DFT results

We ran r²SCAN on the 12 O atoms (those within 4 Å of the defect) at an O vacancy holding one H (charge +1; as H on metal; the missing O was bonded to 1 In, 1 Ga and 1 Zn; nearest metals Ga at 1.5 Å, Zn at 2.4 Å, In at 3.3 Å, Zn at 3.4 Å and Zn at 3.4 Å) in low-density a-InGaZnO<sub>4</sub> (ρ = 5.24 g/cm³) (remark: not checked against measurements; a learned potential made the glass; without the cell's charged background, about 0.2 eV higher per unit of positive charge) and found that its mean initial-state O 1s binding-energy shift (relative to the same atoms without the defect) is 0.08 eV.